First-principles data

compound	space group	functional	remark	result
Ta-Co-Sn compound TaCoSn	P-62m	OFR2	doubtful: the average over energy may be far from the value at the Fermi level itself, and can even change the other way	density of states within about 0.2 eV of the Fermi level 0.653 states/eV per atom
Li2InBiCl6	R-3	MACE-MPA-0 (machine-learned potential)	-	lowest optical phonon at the zone centre (negative if imaginary) 17.32 cm⁻¹